Compound & Case & Method & Remark & Reaction energy of ligand uptake [eV] \\
\hline
fluorinated m-HfO$_2$($\bar{1}$11) with 18.3 F/nm² & reaction Hf(OH)3* + F* + H2O(g) → Hf(OH)4* + HF(g) at a top Hf atom (originally bonded to 6 F; already out on the surface, 6.3 Å from its lattice site), 1.31 nm² cell of a rebuilt version of the surface & HSE06-D3(BJ)//r2SCAN+rVV10 & not checked against measurements; a state is an ion pair, not a neutral adsorbed molecule; a state may be metastable; includes a rearrangement of the surface; the surface has many rebuilt forms, and lower ones may exist; the surface is metastable, as it has a lower form & 0.12 \\